First-principles data

compound & symmetry & case & theory & remark & substitution energy E$_{sub}$ [eV] \\
\hline
hexagonal chromium disilicide & - & O-on-Si substitution, substituted fraction x = 1/18 & r²SCAN & - & 1.59 \\
Ga$_5$As$_4$Sb & I$\bar{4}$ & Pb-on-Ga substitution (next to 4 As), substituted fraction x = 1/20 & PBEsol & doubtful & 1.41 \\